Computed values

| Crystal | Symmetry | Theory | Remark | Result | experimental value |
|---|---|---|---|---|---|
| GaAlO3 | R32 | MACE-MPA-0 (machine-learned potential) | - | Voigt–Reuss–Hill shear modulus 116.8 GPa; modulus of elasticity (Hill average) 298.4 GPa; C$_{11}$ 410.3 GPa; C$_{12}$ 166.2 GPa; C$_{13}$ 123.2 GPa; C$_{33}$ 372.6 GPa | - |
| Li18Si3Ge5 | P3m1 | PET-OMat-S (machine-learned potential) | - | Voigt–Reuss–Hill shear modulus 27.37 GPa; modulus of elasticity (Hill average) 65.61 GPa; largest normal-mode wavenumber at the simulation cell's Brillouin-zone center 438.3 cm^-1; formation energy referenced to the P63/mmc phases of Li$_9$Ge$_4$ and Li$_9$Si$_4$ 2.132 meV per atom; Poisson's ratio from the Hill-averaged bulk and shear moduli 0.198; longitudinal sound velocity v$_l$ (polycrystalline) 5.524 km/s | - |
| InB2N3 | Cmc21 | PET-MAD-S 1.6 (machine-learned potential) | - | Voigt–Reuss–Hill shear modulus 183.4 GPa; modulus of elasticity (Hill average) 461.3 GPa; largest normal-mode wavenumber at the simulation cell's Brillouin-zone center 1037 cm^-1; formation energy referenced to the P63mc phases of InN and BN 248.7 meV per atom; Poisson's ratio from the Hill-averaged bulk and shear moduli 0.257; longitudinal sound velocity v$_l$ (polycrystalline) 9.632 km/s | - |
| AuCo$_3$ | Pm-3m | EAM (force field) | - | Voigt–Reuss–Hill shear modulus 53.16 GPa; modulus of elasticity (Hill average) 144.7 GPa; largest normal-mode wavenumber at the simulation cell's Brillouin-zone center 249.3 cm^-1; mixing energy relative to Au and Co in the Fm-3m structure -35.84 meV per atom; Poisson's ratio from the Hill-averaged bulk and shear moduli 0.361; longitudinal sound velocity v$_l$ (polycrystalline) 4.459 km/s | - |
| Ga$_4$In$_2$PSb$_5$ | Pm | SevenNet-l3i5 (machine-learned potential) | - | Voigt–Reuss–Hill shear modulus 18.41 GPa; modulus of elasticity (Hill average) 47.35 GPa; largest normal-mode wavenumber at the simulation cell's Brillouin-zone center 308.9 cm^-1; Poisson's ratio from the Hill-averaged bulk and shear moduli 0.286; Vickers hardness predicted by an empirical model 2.780 GPa; longitudinal sound velocity v$_l$ (polycrystalline) 3.412 km/s | - |
| ordered Mg$_{0.8}$Zn$_{0.2}$O | Immm | rigid-ion Morse (force field) | - | Voigt–Reuss–Hill shear modulus 103.1 GPa; modulus of elasticity (Hill average) 257.9 GPa; Poisson's ratio from the Hill-averaged bulk and shear moduli 0.251; longitudinal sound velocity v$_l$ (polycrystalline) 8.516 km/s; shear sound speed (polycrystalline) 4.913 km/s; Θ$_D$ (elastic) 768.6 K | - |
| antiperovskite Ca$_3$OSn | - | PBE | doubtful | Voigt–Reuss–Hill shear modulus 45.23 GPa; modulus of elasticity (Hill average) 106.1 GPa; C$_{11}$ 104.5 GPa; C$_{12}$ 28.86 GPa; C$_{44}$ 50.95 GPa; Poisson's ratio from the Hill-averaged bulk and shear moduli 0.173 | - |
| AlAsInSb | P3m1 | PET-OMat-S+D3(BJ) (machine-learned potential) | - | Voigt–Reuss–Hill shear modulus 25.19 GPa; modulus of elasticity (Hill average) 65.29 GPa; C$_{11}$ 89.28 GPa; C$_{12}$ 40.59 GPa; C$_{13}$ 26.98 GPa; C$_{33}$ 111.8 GPa | - |
| Mg2CdZnO4 | P3m1 | SevenNet-l3i5 (machine-learned potential) | - | Voigt–Reuss–Hill shear modulus 35.73 GPa; modulus of elasticity (Hill average) 96.62 GPa; C$_{11}$ 155.9 GPa; C$_{12}$ 84.24 GPa; C$_{13}$ 81.89 GPa; C$_{33}$ 173.9 GPa | - |
| Hg5Se4Te | I-4m2 | MACE-MPA-0 (machine-learned potential) | - | Voigt–Reuss–Hill shear modulus 13.76 GPa; modulus of elasticity (Hill average) 36.93 GPa; C$_{11}$ 63.53 GPa; C$_{12}$ 21.15 GPa; C$_{13}$ 34.05 GPa; C$_{33}$ 45.90 GPa | - |
| AgF$_4$La | R-3m | PBEsol+D3(BJ) | - | Voigt–Reuss–Hill shear modulus 23.16 GPa; modulus of elasticity (Hill average) 62.69 GPa; C$_{11}$ 137.2 GPa; C$_{12}$ 64.98 GPa; C$_{13}$ 52.60 GPa | - |
| TaW2Mo2 | C2/m | PET-OMat-S (machine-learned potential) | - | Voigt–Reuss–Hill shear modulus 107.2 GPa; modulus of elasticity (Hill average) 282.4 GPa; Poisson's ratio from the Hill-averaged bulk and shear moduli 0.317; longitudinal sound velocity v$_l$ (polycrystalline) 5.159 km/s; shear sound speed (polycrystalline) 2.671 km/s; Θ$_D$ (elastic) 350.6 K | - |
| HfGeSi4N8 | I-4 | PET-MAD-S 1.6 (machine-learned potential) | - | Voigt–Reuss–Hill shear modulus 88.30 GPa; modulus of elasticity (Hill average) 234.5 GPa; largest normal-mode wavenumber at the simulation cell's Brillouin-zone center 960.6 cm^-1; Poisson's ratio from the Hill-averaged bulk and shear moduli 0.328; longitudinal sound velocity v$_l$ (polycrystalline) 8.084 km/s; shear sound speed (polycrystalline) 4.090 km/s | - |
| WMoS2Se2 | Pm | GFN1-xTB (tight binding) | - | Voigt–Reuss–Hill shear modulus 32.05 GPa; modulus of elasticity (Hill average) 80.28 GPa | - |
| Mg2CuAuF6 | Fm-3m | PET-MAD-S 1.6 (machine-learned potential) | - | Voigt–Reuss–Hill shear modulus 38.85 GPa; modulus of elasticity (Hill average) 102.7 GPa; largest normal-mode wavenumber at the simulation cell's Brillouin-zone center 562.0 cm^-1; Poisson's ratio from the Hill-averaged bulk and shear moduli 0.322; longitudinal sound velocity v$_l$ (polycrystalline) 4.985 km/s; shear sound speed (polycrystalline) 2.557 km/s | - |
| TiGe2SiO8 | Pmmn | rigid-ion Morse (force field) | - | Voigt–Reuss–Hill shear modulus 148.6 GPa; modulus of elasticity (Hill average) 377.1 GPa; largest normal-mode wavenumber at the simulation cell's Brillouin-zone center 970.5 cm^-1; Poisson's ratio from the Hill-averaged bulk and shear moduli 0.269; longitudinal sound velocity v$_l$ (polycrystalline) 9.557 km/s; shear sound speed (polycrystalline) 5.375 km/s | - |
| Ge$_2$PbSn | Pm | PET-MAD-S 1.6 (machine-learned potential) | - | Voigt–Reuss–Hill shear modulus 21.97 GPa; modulus of elasticity (Hill average) 57.00 GPa; largest normal-mode wavenumber at the simulation cell's Brillouin-zone center 240.4 cm^-1; Poisson's ratio from the Hill-averaged bulk and shear moduli 0.297; longitudinal sound velocity v$_l$ (polycrystalline) 3.442 km/s; shear sound speed (polycrystalline) 1.850 km/s | - |
| GeNiPdSi | Pmc2$_1$ | MACE-MPA-0 (machine-learned potential) | - | Voigt–Reuss–Hill shear modulus 57.82 GPa; modulus of elasticity (Hill average) 151.2 GPa | - |
| In4As3P | P-43m | r²SCAN | doubtful | Voigt–Reuss–Hill shear modulus 30.16 GPa; modulus of elasticity (Hill average) 77.58 GPa; Poisson's ratio from the Hill-averaged bulk and shear moduli 0.286; Vickers hardness predicted by an empirical model 4.555 GPa; longitudinal sound velocity v$_l$ (polycrystalline) 4.340 km/s; shear sound speed (polycrystalline) 2.376 km/s | - |
| fcc Pd | - | PBE | - | Voigt–Reuss–Hill shear modulus 41.78 GPa; modulus of elasticity (Hill average) 115.8 GPa; C$_{11}$ 200.8 GPa; C$_{12}$ 154.2 GPa; C$_{44}$ 61.79 GPa; direction-averaged Drude plasma frequency 7.045 eV | shear modulus = 48.1 GPa (293 K), Young's modulus = 112 GPa (fcc, 298 K), C11 = 234.1 GPa (0 K, adiabatic), C12 = 173.5 GPa (single crystal), C44 = 71.7 GPa (single crystal, 300 K, adiabatic), plasma energy = 6.5 eV (crystalline, Drude fit) |
| Ga$_2$InN$_6$Sc$_3$ | C2/m | MACE-MPA-0+D3(BJ) (machine-learned potential) | - | Voigt–Reuss–Hill shear modulus 119.1 GPa; modulus of elasticity (Hill average) 298.5 GPa; largest normal-mode wavenumber at the simulation cell's Brillouin-zone center 551.1 cm^-1 | - |
| Ag$_3$Co$_7$Rh$_2$ | P3m1 | MACE-MPA-0 (machine-learned potential) | - | Voigt–Reuss–Hill shear modulus 60.54 GPa; modulus of elasticity (Hill average) 161.2 GPa; C$_{11}$ 282.5 GPa; C$_{12}$ 138.7 GPa; C$_{13}$ 85.22 GPa; C$_{33}$ 261.0 GPa | - |
| OSZn$_2$ | P-4m2 | SevenNet-0 (machine-learned potential) | - | Voigt–Reuss–Hill shear modulus 30.85 GPa; modulus of elasticity (Hill average) 82.39 GPa; formation energy referenced to the F-43m phases of ZnO and ZnS 98.78 meV per atom; Poisson's ratio from the Hill-averaged bulk and shear moduli 0.335; longitudinal sound velocity v$_l$ (polycrystalline) 5.167 km/s; shear sound speed (polycrystalline) 2.572 km/s | - |
| RbKGeF6 | P3m1 | PET-MAD-S 1.6 (machine-learned potential) | - | Voigt–Reuss–Hill shear modulus 16.98 GPa; modulus of elasticity (Hill average) 43.30 GPa; C$_{11}$ 66.17 GPa; C$_{12}$ 22.67 GPa; C$_{13}$ 16.59 GPa; C$_{33}$ 48.65 GPa | - |
| AlAsIn$_3$Sb$_3$ | Amm2 | PET-OMAD-S (machine-learned potential) | - | Voigt–Reuss–Hill shear modulus 21.72 GPa; modulus of elasticity (Hill average) 56.00 GPa; largest normal-mode wavenumber at the simulation cell's Brillouin-zone center 288.4 cm^-1; formation energy referenced to the Amm2 phases of Al$_4$AsSb$_3$ and In$_4$AsSb$_3$ 18.98 meV per atom; Poisson's ratio from the Hill-averaged bulk and shear moduli 0.289; Vickers hardness predicted by an empirical model 3.279 GPa | - |
| Cs2SnI6 | Fm-3m | PBE | - | Voigt–Reuss–Hill shear modulus 3.41 GPa; modulus of elasticity (Hill average) 8.75 GPa; C$_{11}$ 9.11 GPa; C$_{12}$ 5.51 GPa; C$_{44}$ 5.23 GPa; Poisson's ratio from the Hill-averaged bulk and shear moduli 0.283 | - |
| CdHg₃SeSTe₂ | Cm, #8 | LDA | - | Voigt–Reuss–Hill shear modulus 13.23 GPa; modulus of elasticity (Hill average) 36.61 GPa; largest normal-mode wavenumber at the simulation cell's Brillouin-zone center 248.8 cm^-1; formation energy referenced to the Cmm2 phases of CdHg$_3$Se$_2$Te$_2$ and CdHg$_3$S$_2$Te$_2$ 0.829 meV per atom; Poisson's ratio from the Hill-averaged bulk and shear moduli 0.383; longitudinal sound velocity v$_l$ (polycrystalline) 3.053 km/s | - |
| ordered Al$_{0.5}$Ga$_{0.5}$N | R-3m | r2SCAN+D3(BJ) | - | Voigt–Reuss–Hill shear modulus 196.7 GPa; modulus of elasticity (Hill average) 473.8 GPa; C$_{11}$ 593.1 GPa; C$_{12}$ 130.1 GPa; C$_{13}$ 78.40 GPa; C$_{33}$ 644.7 GPa | - |
| Cr$_2$Si$_6$W | C222 | PBEsol | - | Voigt–Reuss–Hill shear modulus 159.5 GPa; modulus of elasticity (Hill average) 384.2 GPa; Poisson's ratio from the Hill-averaged bulk and shear moduli 0.204; longitudinal sound velocity v$_l$ (polycrystalline) 7.923 km/s; shear sound speed (polycrystalline) 4.829 km/s | - |
| HgN$_2$Ti | P3m1 | AM05 | - | Voigt–Reuss–Hill shear modulus 30.57 GPa; modulus of elasticity (Hill average) 85.30 GPa; C$_{11}$ 184.8 GPa; C$_{12}$ 121.2 GPa; C$_{13}$ 89.89 GPa | - |
| GeMg$_2$O$_8$SiZn$_2$ | Imm2 | SevenNet-l3i5 (machine-learned potential) | - | Voigt–Reuss–Hill shear modulus 79.02 GPa; modulus of elasticity (Hill average) 205.4 GPa; largest normal-mode wavenumber at the simulation cell's Brillouin-zone center 759.4 cm^-1; formation energy referenced to the Imma phases of MgZnSiO$_4$ and MgZnGeO$_4$ 3.527 meV per atom | - |
| ordered HgSe$_{0.4}$Te$_{0.6}$ | Imm2 | PET-OMat-S (machine-learned potential) | - | Voigt–Reuss–Hill shear modulus 14.34 GPa; modulus of elasticity (Hill average) 38.04 GPa; Poisson's ratio from the Hill-averaged bulk and shear moduli 0.327; longitudinal sound velocity v$_l$ (polycrystalline) 2.735 km/s; shear sound speed (polycrystalline) 1.387 km/s; Θ$_D$ (elastic) 142.3 K | - |